Simulation summary

- monoclinic ordered Zn₀.₅Hg₁.₅GeTe₄ [C2]: Hartree-Fock (remark: doubtful: it includes the strain energy of another functional's geometry) excess enthalpy over a mechanical mixture of I-4 Hg₂GeTe₄ and I-4 Zn₂GeTe₄ 7.679 meV per atom